According to ωB97M-V//r2SCAN+rVV10, SO2 adsorbed on Si(100)-(2×1), with one H on each dimer atom (coverage 0.85 per nm², reacted: 1 of its O on 1 Si, its S on 1 Si, inserted into a surface bond, and in the surface 1 Si-Si bond opened) (remark: not checked against measurements; other products may be lower) has a reactive chemisorption energy, gas-phase reference (negative = exothermic) of -0.83 eV.
At the PW6B95-D3(BJ)//ωB97X-D3(BJ) level, an intermediate of the gas-phase reaction Hf(N(CH3)2)3Cp + SiH(NH2)3 → HfH(N(CH3)2)2Cp + Si(NH2)3(N(CH3)2) (singlet, with both the old and the new bonds; second reactant: a molecular model of a hydride on nitride; surface modeled: silicon nitride) (remark: not checked against measurements) shows a H_rel (298 K, separated reactants as zero) of -36.8 kJ/mol.
At the HSE06 hybrid DFT level, Co on Al's site in zinc-blende AlAs [F-43m] (net spin 2 μB at charge 0 and 3 μB at charge -1) shows an ε(-1/0) − Ev of 0.24 eV and an Ec − ε(-1/0) of 1.84 eV.
According to LAK on r2SCAN geometries, an O atom (bonded to 3 In at 2.02 to 2.39 Å) in amorphous InGaO_x (In/Ga = 2/1) (quenched sample no. 1, free of defects) (remark: such values missed their lab check; a learned potential made the glass) has a nuclear quadrupole coupling constant C_Q of ¹⁷O of 5.12 MHz.